Simulation summary

compound & case & functional & remark & surface energy γ [J/m^2] \\
\hline
L21 TiCo$_{2}$Al(110) slab & 4.1 Å film & DFT (LDA) & doubtful: it includes the strain energy of another functional's geometry & 2.4 \\